Calculated properties

## Ga$_5$AlP$_2$As$_4$ (Pm), neutral Al$_\text{P}$ (next to 1 Al and 3 Ga), 24-site supercell
GGA-PBEsol results
mean outward shift of the defect site's first shell of neighbours: 0.106 Å
largest shift of a host atom: 0.127 Å

## Al10Sb5PAs4 (P1), neutral Al vacancy (site 4 of 10), 40-atom cell
GGA-PBEsol results
mean outward shift of the defect site's first shell of neighbours: -0.268 Å
largest shift of a host atom: 0.428 Å

## Ge$_2$SiN$_4$ (P2$_1$/m), neutral V$_\text{N}$ (site 2 of 4), 28-site supercell
GGA-PBEsol results
mean outward shift of the defect site's first shell of neighbours: -0.114 Å
largest shift of a host atom: 0.359 Å

## GaAl3N4 (P-43m), neutral N vacancy, 32-atom cell
GGA-PBEsol results
mean outward shift of the defect site's first shell of neighbours: -0.021 Å
largest shift of a host atom: 0.062 Å

## ordered Sn$_{0.5}$Ge$_{0.5}$Se (Pmn2$_1$), neutral V$_\text{Sn}$, 32-site supercell
rVV10 results
mean outward shift of the defect site's first shell of neighbours: -0.008 Å
largest shift of a host atom: 0.585 Å

## ordered Mg$_{0.5}$Cd$_{0.5}$F$_2$ (P4/mmm), neutral V$_\text{Mg}$, 24-site supercell
GGA-PBEsol results
mean outward shift of the defect site's first shell of neighbours: 0.252 Å
largest shift of a host atom: 0.253 Å

## CoNiSi$_4$ (R-3m), neutral Ni$_\text{Si}$ (4-fold site), 24-site supercell
LDA results
mean outward shift of the defect site's first shell of neighbours: 0.064 Å
largest shift of a host atom: 0.076 Å

## TiTaSi4 (F222), neutral Si-on-Ta antisite, 48-atom cell
r²SCAN results
mean outward shift of the defect site's first shell of neighbours: 0.007 Å
largest shift of a host atom: 0.080 Å

## TiBrCl (P4/nmm), neutral Ti$_\text{Br}$, 24-site supercell
LDA results
mean outward shift of the defect site's first shell of neighbours: 0.058 Å
largest shift of a host atom: 0.493 Å

## Zr2TaC3 (P-3m1), neutral Zr-on-Ta antisite, 24-atom cell
r²SCAN results
mean outward shift of the defect site's first shell of neighbours: 0.050 Å
largest shift of a host atom: 0.050 Å

## Ga6PAs5 (P3m1), neutral As vacancy (site 5 of 5), 36-atom cell
GGA-PBEsol results
mean outward shift of the defect site's first shell of neighbours: -0.335 Å
largest shift of a host atom: 0.414 Å

## ordered Sn$_{0.5}$Si$_{0.5}$S$_2$ (P-4m2), neutral Si$_\text{S}$ (next to 2 Si), 24-site supercell
PBE+D3(BJ) results
mean outward shift of the defect site's first shell of neighbours: -0.026 Å
largest shift of a host atom: 0.055 Å